Simulation summary

- amorphous indium zinc oxide with an atomic In:Zn ratio of 1:5, In atom (with a share of the trapped electrons; neighbours O at 2.14, 2.20, 2.33, 2.37 and 2.43 Å; nearest metal Zn at 2.90 Å; 1.94 Å from the defect) at an O vacancy (charge 0; the missing O was bonded to 2 In and 2 Zn; nearest metals Zn at 1.7 Å, In at 1.9 Å, In at 2.3 Å, Zn at 2.3 Å and Zn at 2.9 Å): LAK ΔSCF on r²SCAN geometries (remark: not checked against measurements; a learned potential made the glass; it may ionize in a larger cell) In 3d XPS binding energy shift vs. the mean over In atoms in the defect-free film -0.37 eV